Calculated properties

Within LDA, Mn₄Nb₅Rh (space group P4/mmm, No. 123) is found to have a volume of 14 Å³/atom.
Within r2SCAN, Al₃Fe₃Mn₂ (space group Pmmm, No. 47) is found to have a volume of 13 Å³/atom.